Computed values

PBE run on tetrataenite (FeNi) finished: enthalpy of formation = -0.06 eV atom⁻¹